Simulation summary

[r2SCAN meta-GGA] Ti2WIn (No. 123): intrinsic resistivity at 300 K = 33.3 μΩ-cm
[GGA-PBEsol] NiMoF6 (No. 148): Voigt–Reuss–Hill shear modulus = 27.06 GPa, VRH Young's modulus = 63.34 GPa, elastic constant C11 = 56.70 GPa, elastic constant C12 = -0.26 GPa, elastic constant C13 = 29.94 GPa, elastic constant C33 = 90.11 GPa